Computed values

compound	space group	case	theory	remark	result
VPtB	Cmcm	(100) surface, 9.3 Å film	HSEsol	-	electronic DOS in a window of about ±0.2 eV centered on the Fermi energy 0.461 states/eV per atom
AlB2-type MgB2	P6/mmm	Sc_Mg defect, 1 in 24	r2SCAN+SOC	doubtful: it includes the strain energy of another functional's geometry	substitution energy -2.17 eV
PdPt2NiGe2	P3m1	(11-20) surface, 4.0 Å film	PBEsol+DMFT	-	calculated electronic band gap 0.00 eV
CaO4	P2/m	-	vdW-DF3-opt2	-	electronic DOS in a window of about ±0.2 eV centered on the Fermi energy 0.878 states/eV per atom
Bi2Sb2Se3Te3	C2/m	F_i^{0} defect, 30-atom cell	r2SCAN+D3(BJ)	-	calculated maximum bandgap in the neighbourhood of the Fermi energy 0.593 eV; calculated occupied-unoccupied gap 0.000 eV
tetragonal AgGaS2	-	Ge_S defect, 1 in 16	DFT (r2SCAN)	-	a-axis length 5.745 Å; average of the 4 shortest interatomic distances from the doping site 2.482 Å; volumetric strain based on volume per atom 0.783 %
Pu	Fddd	(010)-oriented surface, 12.4 Å film	DFT (PBEsol)	-	γ_surf 2.43 J m-2
Ti4W	P2_1/m	-	r2SCAN+SOC	doubtful: it includes the strain energy of another functional's geometry	ΔHf 0.06 eV atom⁻¹